Computed values

* rhombohedral ordered BaTe$_{0.5}$S$_{0.5}$ [R$\bar{3}$m, #166], evaluated at temperature T = 300 K: r2SCAN+rVV10 cutoff frequency for 50% of the phonon heat transport 45 cm⁻¹, cutoff frequency for 90% of the phonon heat transport 86 cm⁻¹
* monoclinic Sb$_2$SeS$_2$ [C2/m, #12], n-type carriers: r2SCAN+SOC (remark: The undoped crystal's own electrons and holes change the coefficient by 10 μV/K or more up to 10¹⁸ per cm³ at 900 K, and the second set's often at heavier doping and lower temperature too. Those values hang on the gap, and on giving electrons and holes the same relaxation time. r2SCAN usually makes a gap too narrow. HSE06 gives these bands a gap of 1.36 eV) thermoelectric power at 900 K and a carrier density of 1e+18 cm⁻³ -595 μV/K, thermoelectric power at 900 K and a carrier density of 1e+19 cm⁻³ -432 μV/K, thermoelectric power at 900 K and a carrier density of 1e+20 cm⁻³ -238 μV/K, thermoelectric power at 900 K and a carrier density of 1e+21 cm⁻³ -69 μV/K
* tetragonal silver scandium indium selenide (Ag$_2$ScInSe$_4$) [I$\bar{4}$, #82]: r2SCAN+rVV10 per-axis rms displacement of Ag atoms from equilibrium at 298 K 0.240 Å, per-axis rms displacement of Sc atoms from equilibrium at 298 K 0.146 Å, per-axis rms displacement of In atoms from equilibrium at 298 K 0.156 Å, per-axis rms displacement of Se atoms from equilibrium at 298 K 0.171 Å
* triclinic GaSeS [P1, #1]: r2SCAN+rVV10 and r2SCAN (remark: signs depend on the cell's orientation) piezoelectric tensor component e$_{21}$ -0.31 C/m2, piezoelectric tensor component e$_{22}$ -0.74 C/m2, piezoelectric tensor component e$_{23}$ -0.15 C/m2, piezoelectric tensor component e$_{24}$ 0.27 C/m2, piezoelectric tensor component e$_{25}$ 0.15 C/m2, piezoelectric tensor component e$_{26}$ -0.17 C/m2